Within PBEsol, Mn_Fe^× (next to 12 Ni) in MnFe3Ni8 (space group F222) (calculated in a cell of 36 atoms) is found to have a density of states within about 0.4 eV of the Fermi energy of 1.114 states/eV per atom, a spin polarization P close to the Fermi level of -22.77 %, a net spin magnetic moment per cell of 47.74 μ_B and a maximum local spin moment of 3.088 μ_B.
A neutral Ge vacancy (site 3 of 7) in Ge7Si3C4 (space group Cm) (42-atom cell) was studied in r²SCAN+D3(BJ), where its density of states within about 0.4 eV of the Fermi energy equals 0.198 states/eV per atom.
Within HSE06, a neutral Ir-on-La antisite in La3IrNi2Sn3 (space group P31m) (27-atom cell) is found to have a density of states within about 0.4 eV of the Fermi energy of 0.383 states/eV per atom.
V_Se^× (site 1 of 2) in Sc4BiSe3 (space group Pmmm) (calculated in a cell of 32 atoms) was studied in optPBE-vdW, where its density of states within about 0.4 eV of the Fermi energy equals 0.652 states/eV per atom.
Zr_Ca in CaAu2Al (space group R-3m) (substitution level 1/8) was studied in LDA, where its density of states within about 0.4 eV of the Fermi energy equals 0.460 states/eV per atom.
Pb substituting for Hf (3-fold site) in Sc2Hf3N4 (space group P-3m1) (1 in 12) was studied in r2SCAN, where its density of states within about 0.4 eV of the Fermi energy equals 0.266 states/eV per atom.
Ge_Zr^× in Zr2TaGe2 (space group P4/mbm) (calculated in a cell of 40 atoms) was studied in r2SCAN, where its density of states within about 0.4 eV of the Fermi energy equals 0.442 states/eV per atom.
Within PBEsol, CoCuSnBi (space group P3m1) is found to have a density of states within about 0.4 eV of the Fermi energy of 0.637 states/eV per atom.